Computed values

## gaseous Ge(NH2)(dmamp), name: amido(1-dimethylamino-2-methyl-2-propoxo)germanium
ωB97M-V//ωB97X-D3(BJ) results
remark: the ion is at best metastable
Ge 4p share of the extra electron's orbital in the rearranged anion: 87 %
O 2p share of the extra electron's orbital in the rearranged anion: 6 %
root-mean-square radius of the extra electron's orbital in the rearranged anion: 2.2 Å